First-principles data

crystal, symmetry, system, theory, result
V₃AsN, "Cmcm, #63", "C atom occupying a N lattice site (C_N), site fraction 1/6", LDA, density of states within about 0.4 eV of the Fermi level 0.908 states/eV per atom
Al3Sc6In2GaN12, P-1, -, PET-OMat-S (machine-learned potential), shear modulus (Hill average) 114.0 GPa; Young's modulus (Hill average) 287.6 GPa; highest zone-centre vibration of the computed cell 677.5 cm⁻¹; energy of mixing from AlSc2InN4 and AlSc2GaN4 in the P2/m structure 5.683 meV/atom; Poisson's ratio (Hill average) 0.261; longitudinal speed of sound in a polycrystal 8.244 km/s
titanium trialuminide, "C2/m, #12", "Zr atom occupying a Ti lattice site (ZrTi), site fraction 1/9", HSE06, substitution energy 0.2 eV
Sn5BiSe6, C2/m, "(010) surface, 12.4 Å film", vdW-DF-C09, density of states within about 0.2 eV of the Fermi level 0.310 states/eV per atom
Mo2RhCo, P4/mmm, -, HISS, density of states within about 0.4 eV of the Fermi level 0.392 states/eV per atom
InGa7Se4S4, Pm, "As substituting for Se (site 3 of 4), 1 in 8", rVV10, theoretical widest gap near the Fermi level 0.339 eV; theoretical gap between filled and empty levels 0.000 eV
Ba₂Pt₃Cu, "R3̄m, #166", -, r2SCAN, bulk modulus 98 GPa
ZrTi2Nb2N5, I4mm, "(110) surface, 8.7 Å film", r²SCAN+D3(BJ), surface energy 1.8 J/m²